Compound & Space group & Case & Theory & Remark & Result & experiment \\
\hline
In2PSb & P3m1 & - & MACE-MPA-0 (machine-learned potential) & - & lowest optical phonon at the zone centre (negative if imaginary) 45.98 cm⁻¹ & - \\
CaI2 & Pnnm & (001) surface, 11.4 Å film & PBEsol+D3(BJ) & - & calculated band gap 3.44 eV & bulk CaI2 (P-3m1): band gap = 6.0 eV \\
germanium (Ge) & Cmcm, No. 63 & (001)-oriented surface, 13.2 Å film with H-terminated surfaces & r2SCAN meta-GGA & doubtful: the k-points may have missed a band edge, or a crossing of bands & electron affinity 3.76 eV & - \\
C11b niobium disilicide & - & - & DFT (PBEsol) & - & density of states within about 0.2 eV of the Fermi level 0.315 states/eV per atom; mean Fermi velocity 6.680 10⁵ m/s & - \\
BeAlB & - & slab cut parallel to the (110) plane, ≈9 Å thick, Al → Tl substitution at the outermost Al sites & WC & - & calculated band gap 0.00 eV & - \\
Ga2Al2AsSb3 & Pm & - & PET-OMAD-S (machine-learned potential) & - & volume 27.1 Å³/atom & - \\
CuPt-type InAlP2 & - & (11-20)-oriented surface, 6.1 Å thick & DFT (PBEsol) & - & ionization energy 5.48 eV & - \\
zirconia (ZrO2) & - & slab cut parallel to the (100) plane, ≈10 Å thick, O → Se substitution at the outermost O sites & HSE06@PBE & - & calculated band gap 1.68 eV & - \\
Sb2Se2Te & R3m & sheet, 3 layers & HSE06@PBE & doubtful & electron affinity 4.10 eV & - \\
Co2PBr & P-6m2, No. 187 & - & DFT (PBE) & - & elastic constant C44 0.75 GPa & - \\
fluorite-type CoSi2 & Fm-3m & neutral Co vacancy, 24-atom cell, Co-rich & DFT (PBE) & - & defect formation energy 2.53 eV & - \\
cadmium chloride (CdCl2) & R-3m, No. 166 & ultrathin sheet, number of layers: 2 & r2SCAN+D3(BJ) & - & electron affinity 4.00 eV & - \\